{"compound": "monoclinic KPdIrF7", "space_group": "C2/c", "method": "a study of an altermagnet's splitting in HSE06 (with r2SCAN's k-mesh correction)", "remark": "from a coarse k-mesh", "mean altermagnetic splitting in HSE06 [eV]": 0.029}
{"compound": "hexagonal cobalt(II) oxide", "method": "a test of r2SCAN+U+rVV10's magnetic order (no splitting calculated)", "mean altermagnetic splitting in HSE06 [eV]": 0.000}
{"compound": "monoclinic Mn2CrVTe4", "space_group": "C2/c", "method": "a test of r2SCAN's magnetic order (no splitting calculated)", "mean altermagnetic splitting in HSE06 [eV]": 0.000}
{"compound": "orthorhombic VP2O7", "space_group": "Fdd2", "method": "a study of an altermagnet's splitting in HSE06 (with r2SCAN+U's k-mesh correction)", "mean altermagnetic splitting in HSE06 [eV]": 0.001}